Calculated properties

crystal  system  theory  remark  incremental reaction energy per added molecule (2.07 → 2.58 nm⁻², negative if exothermic) [eV]  incremental reaction energy per added molecule (2.58 → 3.45 nm⁻², negative if exothermic) [eV]
clean TiO2 anatase (101)  ordered monolayer of the thiol C6H5F9S (R-SH → RS* + H*, R = 1H,1H,2H,2H-perfluorohexyl, H* on a surface anion)  optB88-vdW on rev-vdW-DF2 geometries  not checked against measurements; a small difference, which magnifies errors; at one density or more, protons moved, so the layer isn't quite the equation's product  -1.7  -1.4